compound; space group; theory; field gradient Vzz at Cl [10²¹ V/m²]; asymmetry η of the gradient at Cl; quadrupole resonance frequency of ³⁵Cl [MHz]; quadrupole coupling of ³⁵Cl [MHz]
HCl; P63/mcm; r²SCAN+rVV10; 30.30; 0.09; 29.96; 59.85